DFT results

MoNi (P4/nmm), (001) surface, no spin
functional: DFT-r2SCAN
surface energy per unit area: 2.41 J/m²

Co4Mn2SiAs (P21/m, monoclinic), (001) facet
functional: DFT-r2SCAN
surface energy per unit area: 1.67 J/m²